First-principles data

Q: What does rVV10 give for ScB3Sb4 (Imm2) (at 3 GPa)?
A: The electronic DOS in a window of about ±0.2 eV centered on the Fermi energy is 0.535 states/eV per atom.

Q: What does DFT (PBE) give for cubic LaTiO3 (No. 221)?
A: The electronic DOS in a window of about ±0.2 eV centered on the Fermi energy is 0.420 states/eV per atom.

Task: estimate the r2SCAN meta-GGA result for KLaRu2O6 (No. 123).
Answer: electronic DOS in a window of about ±0.2 eV centered on the Fermi energy 0.661 states/eV per atom

Q: What does r2SCAN meta-GGA give for SrBaDySbO6 (No. 216)?
A: The electronic DOS in a window of about ±0.2 eV centered on the Fermi energy is 0.670 states/eV per atom, the spin polarization near the Fermi level is -100 % and the highest spin moment of any atom is 4.828 μB.

Task: estimate the DFT (PBEsol) result for WTi3 (No. 166).
Answer: electronic DOS in a window of about ±0.2 eV centered on the Fermi energy 1.736 states/eV per atom and mean Fermi speed 2.907 10⁵ m/s

Q: What does MS2 give for Ag (No. 12) (+2.4% equibiaxial strain in (001))?
A: The electronic DOS in a window of about ±0.2 eV centered on the Fermi energy is 0.275 states/eV per atom and the mean Fermi speed is 13.92 10⁵ m/s.

Q: What does DFT-LDA give for Fe3CoPtNi (No. 156) (-2.25% biaxial (0001) strain at constant perpendicular cell length) (remark: doubtful)?
A: The electronic DOS in a window of about ±0.2 eV centered on the Fermi energy is 1.144 states/eV per atom, the spin polarization near the Fermi level is 37.65 % and the average of the two in-plane principal stresses (tension taken as positive) is -13.17 GPa.

Task: estimate the DFT (PBEsol) result for shandite-type Ni3Pb2Se2.
Answer: electronic DOS in a window of about ±0.2 eV centered on the Fermi energy 0.554 states/eV per atom

Q: What does LAK give for CoNi2Si6 (No. 71)?
A: The electronic DOS in a window of about ±0.2 eV centered on the Fermi energy is 0.121 states/eV per atom.

Task: estimate the r2SCAN meta-GGA result for NbMo3C2N2 (No. 6).
Answer: electronic DOS in a window of about ±0.2 eV centered on the Fermi energy 0.250 states/eV per atom

Q: What does AM05 give for CsCl-type SiRu (-0.8% equibiaxial strain in (001))?
A: The electronic DOS in a window of about ±0.2 eV centered on the Fermi energy is 0.111 states/eV per atom, the elastic strain energy is 2.977 meV/atom and the average of the two in-plane principal stresses (tension taken as positive) is -4.910 GPa.

Q: What does DFT-LDA give for Fe2CoNi (No. 47) (+2% equibiaxial strain in (001))?
A: The electronic DOS in a window of about ±0.2 eV centered on the Fermi energy is 1.635 states/eV per atom, the mean Fermi speed is 2.048 10⁵ m/s, the spin polarization near the Fermi level is 32.57 %, the highest spin moment of any atom is 1.850 μB and the average of the two in-plane principal stresses (tension taken as positive) is 9.329 GPa.

Q: What does DFT-LDA give for TiCr3Al2C2 (No. 156) (uniaxially strained by +2.4% along [11-20])?
A: The electronic DOS in a window of about ±0.2 eV centered on the Fermi energy is 0.609 states/eV per atom.

Q: What does DFT (PBE) give for V2NbTa2C5 (No. 71) (uniaxial strain ∥ [010]: +2.4%, transverse dimensions constant)?
A: The electronic DOS in a window of about ±0.2 eV centered on the Fermi energy is 0.476 states/eV per atom, the elastic strain energy is 11.04 meV/atom and the σ (uniaxial, tension positive) is 14.31 GPa.

Task: estimate the DFT (PBE) result for Li2TaNbS6 (R-3) (remark: doubtful).
Answer: electronic DOS in a window of about ±0.2 eV centered on the Fermi energy 0.047 states/eV per atom

Q: What does DFT (PBEsol) give for WSiC2 (No. 156) (uniaxially strained by -0.5% along [11-20])?
A: The electronic DOS in a window of about ±0.2 eV centered on the Fermi energy is 0.333 states/eV per atom.